Simulation summary

1. SiO2 (silica) (space group Pna21): HSE06@PBE calculated band gap 7.5 eV; vs expt.: SiO2 (phase not stated): band gap = 9.0 eV (300 K)
2. ordered YSc0.5In0.5N2 (space group R-3m), neutral Sc-on-Y antisite defect (Sc_Y), 32-atom supercell: PBE mean outward NN displacement Δr around the defect -0.066 Å, largest displacement of a host atom 0.069 Å
3. MoSSe (space group Imm2), sheet, 1 layer: MACE-MPA-0+D3(BJ) (machine-learned potential) cleavage energy 0.5 J/m²
4. tiemannite (mercury selenide), (110) face, 8.8 Å thin film: HSE06 IP 5.8 eV; vs expt.: HgSe (F-43m): ionisation energy = 5.8 eV (photoelectric threshold)
5. InAlO3 (space group R3c): SevenNet-l3i5 (machine-learned potential) bulk modulus B 167 GPa
6. B2 NiMn (110), 4.1 Å thin film: PBE electronic density of states near the Fermi level (within about 0.2 eV) 0.664 states/eV per atom, spin polarisation near the Fermi level -19.80 %, largest atomic spin magnetic moment 3.523 Bohr magnetons
7. Pt2Si (space group I4/mmm), (101) surface, 9.8 Å film: PBE surface energy σ 1.2 J/m²
8. ordered Na0.5Li0.5Cl (space group P4/mmm): r²SCAN G_Hill 20.55 GPa, E_Hill 50.69 GPa, Poisson's ratio (Hill) 0.234, longitudinal wave velocity of the polycrystalline aggregate 5.266 km s⁻¹, v_t (polycrystal) 3.105 km s⁻¹, Θ_D (elastic) 379.6 K
9. LiCuBr2 (100) (space group Pmn21), 8.0 Å thin film: LDA (remark: doubtful: it includes the strain energy of another functional's geometry) surface energy σ 0.3 J/m²
10. chalcopyrite magnesium germanium arsenide: PET-OMat-S (machine-learned potential) mean atomic volume 26 Å^3/atom
11. MnFe3 (space group R-3m): PBE magnetic moment per atom 1.8 μ_B/atom
12. B3As2Sb (100) (space group Imm2), 6.9 Å thin film: revPBE calculated E_g (direct) 0.591 eV
13. α-CdSO4 (space group Pmn21), (100) surface, 13.1 Å film: PBE IP 7.6 eV
14. YScInN3 (11-20) (space group P3m1), 6.7 Å thin film: r²SCAN E_vac − E_CBM 2.7 eV
15. ordered Sn0.75Ge0.25SSe, two-dimensional crystal: r²SCAN (remark: doubtful) IP 6.5 eV
16. In6TeS5, two-dimensional crystal: PBE (remark: doubtful) IP 6.3 eV